First-principles data

HSE run on Lu₅TiZn₆ (space group Immm) finished: magnetization M = 0.2 μ_B/atom
DFT-LDA run on C₃₄H₂₄Te₂ (space group C2/c) finished: V/N = 10 Å³ per atom